Within r²SCAN with HSE06 band edges, an oxygen atom occupying a phosphorus lattice site (O_P) in CdBeSi₂P₄ (space group No. 82) (Δμ at the growth limit of lowest defect ΔHf) (remark: further charges may be stable) is found to have a formation energy with Fermi level in mid gap of 2.48 eV.